DFT results

Task: estimate the MACE-MPA-0 (machine-learned potential) result for a (100)-oriented monoclinic GeHfSi3Ti surface (C2, monoclinic) (4.3 Å film).
Answer: surface energy per unit area 1.3 J/m^2

Task: estimate the GGA-PBE result for a (110)-oriented orthorhombic AlCuTi2 surface (Pmmm, orthorhombic) (7.0 Å film).
Answer: surface energy per unit area 1.7 J/m^2